Computed values

Heusler Ag2InLi(110) surface in Fm-3m / DFT (r2SCAN) / E_ads(H) from r2SCAN 0.00 eV / DFT-r2SCAN OOH adsorption energy 2.644 eV / E_ads(H) − E_ads(OOH) (r²SCAN) -2.65 eV
B2Mn5Si(001) surface in I4/mcm / DFT (r2SCAN) / E_ads(H) from r2SCAN -0.54 eV / E_ads(S) from r2SCAN -2.52 eV / difference in adsorption energies (H minus S) at the r²SCAN level 1.98 eV
Co16Ge7Nb6(110) surface in Fm-3m / DFT (r2SCAN) / E_ads(H) from r2SCAN -1.01 eV / DFT-r2SCAN OH adsorption energy -1.857 eV / E_ads(H) − E_ads(OH) (r²SCAN) 0.85 eV
S4Se4V5(110) surface in C2/m / DFT (r2SCAN) / E_ads(H) from r2SCAN -0.02 eV
Fe2Rh(010) surface in Cmcm / DFT (r2SCAN) / E_ads(H) from r2SCAN -0.56 eV / E_ads(S) from r2SCAN -2.00 eV / difference in adsorption energies (H minus S) at the r²SCAN level 1.43 eV
Fe3MnTi2(10-10) surface in P63/mmc / DFT (r2SCAN) / E_ads(H) from r2SCAN -0.97 eV / E_ads(O) from r2SCAN -3.02 eV / difference in adsorption energies (H minus O) at the r²SCAN level 2.05 eV
perovskite CdVO3 in Pnma, (120) surface / DFT (r2SCAN) / E_ads(H) from r2SCAN -0.59 eV
SiTaZr in Pnma / DFT (r2SCAN) / E_ads(H) from r2SCAN -1.41 eV
B2La3Ni13(0001) surface in P6/mmm / DFT (r2SCAN) / E_ads(H) from r2SCAN -0.913 eV / DFT-r2SCAN CO adsorption energy -2.19 eV / E_ads(H) − E_ads(CO) (r²SCAN) 1.28 eV
VAl in Cmmm, (111) surface / DFT (r2SCAN) / E_ads(H) from r2SCAN -0.76 eV / E_ads(Cl) from r2SCAN -1.89 eV / difference in adsorption energies (H minus Cl) at the r²SCAN level 1.14 eV
Ta5W4(110) surface in I4/mmm / DFT (r2SCAN) / E_ads(H) from r2SCAN -1.12 eV
Co2Ni4U3(010) surface in Cmcm, slab: large / DFT (r2SCAN) / E_ads(H) from r2SCAN -0.93 eV / DFT-r2SCAN CO adsorption energy -2.482 eV / E_ads(H) − E_ads(CO) (r²SCAN) 1.55 eV
AgCu2SbTe4(001) surface in I-42m, slab: large / DFT (r2SCAN) / E_ads(H) from r2SCAN 0.33 eV / E_ads(Cl) from r2SCAN -0.09 eV / difference in adsorption energies (H minus Cl) at the r²SCAN level 0.42 eV
ordered Zr0.5Ti1.5As(001) surface in I4mm / DFT (r2SCAN) / E_ads(H) from r2SCAN -0.846 eV
Fe2Co3Ga in P-3m1, (10-14) surface / DFT (r2SCAN) / E_ads(H) from r2SCAN -0.72 eV / E_ads(N) from r2SCAN -0.81 eV / difference in adsorption energies (H minus N) at the r²SCAN level 0.09 eV
In3KPt(101) surface in Pnma / DFT (r2SCAN) / E_ads(H) from r2SCAN -0.29 eV